{"formula": "clean Mo(110)", "case": "surface Mo atom (bonded to 10 Mo, and to Cl of the adsorbate; level with the adsorbate-free surface's top heavy atom; one of 2 alike) beside reacted AlMe2Cl (split into C2H6Al (on Mo) and Cl (on Mo)), coverage 0.89 × 10¹⁴ cm⁻²", "xc": "r²SCAN ΔSCF on r²SCAN+rVV10 geometries", "remark": "its lab check passed, but had no case like this; other products may be lower", "E_B(Mo 3d5/2) (E_F = 0, calibrated to one experimental line) [eV]": 227.73, "Mo 3d5/2 binding energy shift relative to the substrate peak [eV]": -0.16, "initial-state contribution to the Mo 3d5/2 core-level shift relative to the substrate peak [eV]": 0.01, "final-state component of the Mo 3d5/2 CLS (referenced to the substrate line) [eV]": -0.17}